First-principles data

Q: What does MEAM (force field) give for CoCr2 (I4/mmm, No. 139) (remark: doubtful: it relaxed to a cell whose proportions differ from the given one's by over 8%)?
A: The stiffness matrix element C44 is 49.17 GPa, the Poisson's ratio (Hill) is 0.386, the longitudinal wave velocity of the polycrystalline aggregate is 5.495 km s⁻¹, the speed of sound (shear waves, polycrystal) is 2.372 km s⁻¹ and the Debye temperature (elastic) is 351.9 K.

Task: estimate the MACE-MPA-0 (machine-learned potential) result for Co3Cu (R-3m).
Answer: stiffness matrix element C44 73.27 GPa, Poisson's ratio (Hill) 0.299, longitudinal wave velocity of the polycrystalline aggregate 5.839 km s⁻¹, speed of sound (shear waves, polycrystal) 3.128 km s⁻¹ and Debye temperature (elastic) 465.2 K

Q: What does PET-MAD-S 1.6 (machine-learned potential) give for B2Nb4SSn (P-6m2, No. 187)?
A: The stiffness matrix element C44 is 129.8 GPa, the Poisson's ratio (Hill) is 0.250, the longitudinal wave velocity of the polycrystalline aggregate is 6.163 km s⁻¹, the speed of sound (shear waves, polycrystal) is 3.560 km s⁻¹ and the Debye temperature (elastic) is 472.6 K.

Task: estimate the PET-MAD-S 1.6 (machine-learned potential) result for LiNbO3-type ZnTiO3 (R3c).
Answer: stiffness matrix element C44 66.94 GPa, Poisson's ratio (Hill) 0.319, longitudinal wave velocity of the polycrystalline aggregate 7.399 km s⁻¹, speed of sound (shear waves, polycrystal) 3.811 km s⁻¹ and Debye temperature (elastic) 584.8 K

Q: What does PET-OMat-S (machine-learned potential) give for Ge4Ni2Pt (R-3m, No. 166)?
A: The stiffness matrix element C44 is 58.87 GPa, the Poisson's ratio (Hill) is 0.325, the longitudinal wave velocity of the polycrystalline aggregate is 4.565 km s⁻¹, the speed of sound (shear waves, polycrystal) is 2.325 km s⁻¹ and the Debye temperature (elastic) is 309.8 K.

Task: estimate the PET-OMat-S (machine-learned potential) result for Hf2MnRh (P4/mmm).
Answer: stiffness matrix element C44 64.00 GPa, Poisson's ratio (Hill) 0.310, longitudinal wave velocity of the polycrystalline aggregate 4.582 km s⁻¹, speed of sound (shear waves, polycrystal) 2.406 km s⁻¹ and Debye temperature (elastic) 314.9 K

Task: estimate the EAM (force field) result for Ti5Co4Al (P4/mmm) (remark: doubtful: it relaxed to a cell whose proportions differ from the given one's by over 8%).
Answer: stiffness matrix element C44 70.74 GPa, Poisson's ratio (Hill) 0.352, longitudinal wave velocity of the polycrystalline aggregate 5.506 km s⁻¹, speed of sound (shear waves, polycrystal) 2.627 km s⁻¹ and Debye temperature (elastic) 358.3 K

Q: What does MEAM (force field) give for Co5Mn (P4/mmm, No. 123)?
A: The stiffness matrix element C44 is 93.14 GPa, the Poisson's ratio (Hill) is 0.321, the longitudinal wave velocity of the polycrystalline aggregate is 5.790 km s⁻¹, the speed of sound (shear waves, polycrystal) is 2.971 km s⁻¹ and the Debye temperature (elastic) is 443.1 K.

Q: What does MACE-MPA-0 (machine-learned potential) give for Mg3Y3Au2Ag (P-62m)?
A: The stiffness matrix element C44 is 37.59 GPa, the Poisson's ratio (Hill) is 0.335, the longitudinal wave velocity of the polycrystalline aggregate is 3.773 km s⁻¹, the speed of sound (shear waves, polycrystal) is 1.879 km s⁻¹ and the Debye temperature (elastic) is 219.4 K.

Task: estimate the PET-OMat-S (machine-learned potential) result for scheelite-type BaWO4 (I41/a).
Answer: stiffness matrix element C44 23.06 GPa, Poisson's ratio (Hill) 0.315, longitudinal wave velocity of the polycrystalline aggregate 3.740 km s⁻¹, speed of sound (shear waves, polycrystal) 1.943 km s⁻¹ and Debye temperature (elastic) 248.5 K

Task: estimate the MACE-MPA-0 (machine-learned potential) result for OTi12Zr6 (R-3m, No. 166).
Answer: stiffness matrix element C44 32.66 GPa, Poisson's ratio (Hill) 0.380, longitudinal wave velocity of the polycrystalline aggregate 5.324 km s⁻¹, speed of sound (shear waves, polycrystal) 2.342 km s⁻¹ and Debye temperature (elastic) 297.8 K

Q: What does PET-OMat-S (machine-learned potential) give for Ga4V2Zr (I4/mmm, No. 139)?
A: The stiffness matrix element C44 is 75.79 GPa, the Poisson's ratio (Hill) is 0.221, the longitudinal wave velocity of the polycrystalline aggregate is 5.738 km s⁻¹, the speed of sound (shear waves, polycrystal) is 3.434 km s⁻¹ and the Debye temperature (elastic) is 451.7 K.

Task: estimate the MACE-MPA-0 (machine-learned potential) result for Ag2CdO4 (I41/a).
Answer: stiffness matrix element C44 31.05 GPa, Poisson's ratio (Hill) 0.332, longitudinal wave velocity of the polycrystalline aggregate 4.426 km s⁻¹, speed of sound (shear waves, polycrystal) 2.219 km s⁻¹ and Debye temperature (elastic) 315.3 K

Q: What does EAM (force field) give for CoFe6 (R-3, No. 148)?
A: The stiffness matrix element C44 is 66.78 GPa, the Poisson's ratio (Hill) is 0.307, the longitudinal wave velocity of the polycrystalline aggregate is 5.900 km s⁻¹, the speed of sound (shear waves, polycrystal) is 3.111 km s⁻¹ and the Debye temperature (elastic) is 457.1 K.

Q: What does PET-OMAD-S+D3(BJ) (machine-learned potential) give for In2SSi (P-4m2, No. 115)?
A: The stiffness matrix element C44 is 30.21 GPa, the Poisson's ratio (Hill) is 0.326, the longitudinal wave velocity of the polycrystalline aggregate is 4.224 km s⁻¹, the speed of sound (shear waves, polycrystal) is 2.146 km s⁻¹ and the Debye temperature (elastic) is 241.7 K.

Q: What does PET-OMat-S (machine-learned potential) give for Br2Cl4Cs2S (I4/mmm, No. 139)?
A: The stiffness matrix element C44 is 8.81 GPa, the Poisson's ratio (Hill) is 0.252, the longitudinal wave velocity of the polycrystalline aggregate is 2.473 km s⁻¹, the speed of sound (shear waves, polycrystal) is 1.423 km s⁻¹ and the Debye temperature (elastic) is 145.1 K.